Computed values

Within HSE06-D3(BJ) on r2SCAN+rVV10 geometries, a bilayer of SnSSe (Se-Sn-S from the bottom) on ZrSe2 in AbC BaC stacking (atomic planes listed from the bottom, A/B/C for anions, layers strained to share one in-plane unit cell) (remark: not checked against measurements) is found to have a change in electrostatic potential from the bottom vacuum to the top vacuum of -357.2 mV.